{"compound": "In2AlGaS4", "space_group": "Cm", "method": "r2SCAN+D3(BJ)", "hole effective mass (harmonic mean over directions) [mₑ]": 0.507, "maximum zone-centre vibrational frequency of the computational cell [1/cm]": 476.2}
{"compound": "Ti2ZrC3", "space_group": "Immm", "method": "HISS", "calculated bandgap energy [eV]": 0.00}
{"compound": "Sn6Si3Ge", "space_group": "R3m", "system": "+1% uniaxial strain along [11-20]", "method": "r2SCANh", "mean atomic volume [Å3/atom]": 28.9}
{"compound": "Hg3S2Se", "space_group": "Cmc21", "method": "r2SCAN meta-GGA", "lowest optical-branch frequency at the BZ center (negative for an imaginary mode) [1/cm]": 20.17}
{"compound": "Zn4S3Te", "space_group": "P3m1", "method": "HLE16", "calculated bandgap energy [eV]": 1.55}
{"compound": "Cd2ZnF6", "space_group": "P-3m1", "method": "mBEEF", "ΔH_f [eV/atom]": -2.27}
{"compound": "LiZrRuSb", "space_group": "F-43m", "method": "SevenNet-0+D3(BJ) (machine-learned potential)", "mean atomic volume [Å3/atom]": 16.5}
{"compound": "RbLiSO4", "space_group": "F-43m", "method": "r2SCAN meta-GGA", "calculated direct band gap [eV]": 5.705}
{"compound": "Mg2SiO4", "space_group": "P-3m1", "method": "PBEsol+D3(BJ)", "mean electronic dielectric constant ε_∞": 2.838, "isotropically averaged refractive index n(λ → ∞)": 1.685, "double refraction (n_e − n_o)": 0.024, "measured": "Mg2SiO4 (forsterite): refractive index 1.67 (at 589 nm, single value for birefringent crystal); Mg2SiO4 (forsterite, Pnma): size of the birefringence 0.035 (at 589 nm, gamma minus alpha)"}
{"compound": "Nb2VN3", "space_group": "Amm2", "method": "PBEsol+DMFT", "calculated bandgap energy [eV]": 0.00}
{"compound": "BaSnS3", "space_group": "C2/m", "method": "DFT (PBEsol)", "ΔH_f [eV/atom]": -1.15}
{"compound": "Zn3CdBi2P2N8", "space_group": "P1", "system": "on the lattice of Zn3CdIn2P2N8", "method": "DFT (PBEsol)", "remark": "without LO-TO splitting", "highest optical phonon frequency at Γ [1/cm]": 948}
{"compound": "Rb2LiIrI6", "space_group": "P-3m1", "method": "DD-RSH-CAM", "calculated bandgap energy [eV]": 3.68}
{"compound": "Nb", "space_group": "Fddd", "system": "+0.75% biaxial strain in the (010) plane", "method": "PET-OMAD-S (machine-learned potential)", "remark": "without LO-TO splitting", "highest optical phonon frequency at Γ [1/cm]": 205}
{"compound": "Sr2ScAuO6", "space_group": "Fm-3m", "system": "on the lattice of Ba2ScAuO6", "method": "vdW-DF3-opt1", "calculated bandgap energy [eV]": 1.35}
{"compound": "cubic BaMoO3", "system": "+1% uniaxial strain along [001]", "method": "PBEsol+DMFT", "maximum PM-phase persistent d-shell moment [μ_B]": 0.611, "maximum short-time (τ = 0) d-shell moment [μ_B]": 1.809, "QP mass enhancement": 1.631}
{"compound": "Hg4CdSeTe4", "space_group": "R3m", "system": "+3.6% shear strain between [11-20] and [0001]", "method": "r2SCAN meta-GGA", "lowest optical-branch frequency at the BZ center (negative for an imaginary mode) [1/cm]": 14.59}
{"compound": "MgCd3O4", "space_group": "P-43m", "method": "MACE-MPA-0 (machine-learned potential)", "lowest optical-branch frequency at the BZ center (negative for an imaginary mode) [1/cm]": 77.59}
{"compound": "HfZr3CN3", "space_group": "Pm-3m", "method": "PET-OMAD-S (machine-learned potential)", "lowest optical-branch frequency at the BZ center (negative for an imaginary mode) [1/cm]": 156.9}
{"compound": "MgHfPd2", "space_group": "Fm-3m", "system": "+3% biaxial strain in the (111) plane", "method": "AM05", "lowest optical-branch frequency at the BZ center (negative for an imaginary mode) [1/cm]": 81.07}
{"compound": "AlTe", "space_group": "R-3m", "system": "+0.75% biaxial strain in the (0001) plane", "method": "rev-vdW-DF2", "strain energy E_s [meV/atom]": 0.884, "avg. in-plane stress (+ = tension) [GPa]": 0.576}
{"compound": "HfZr4S3Se7", "space_group": "P3m1", "method": "SevenNet-l3i5+D3(BJ) (machine-learned potential)", "mean atomic volume [Å3/atom]": 23.8}
{"compound": "Ag2Au2SnPbO4", "space_group": "C2", "system": "+1% biaxial strain in the (001) plane, other dimensions held", "method": "HSE06 hybrid DFT", "calculated direct band gap [eV]": 1.902}
{"compound": "GaSBr", "space_group": "C2/m", "method": "rVV10", "K_0 [GPa]": 20}